{"compound": "hafnium tin sulfide HfSnS4", "space_group": "C2/c", "system": "nanosheet, 1 layer", "method": "WC", "calculated E_g^dir [eV]": 1.131}
{"compound": "cadmium zinc selenide Cd3ZnSe4", "space_group": "Pm", "method": "vdW-DF", "calculated max. energy gap near E_F [eV]": 0.879, "calculated E_LUMO − E_HOMO [eV]": 0.879}